tetragonal AlB$_4$N$_5$ (space group I$\bar{4}$m2) by PET-MAD-S 1.6+D3(BJ) (machine-learned potential) => formation energy per atom -1.27 eV/atom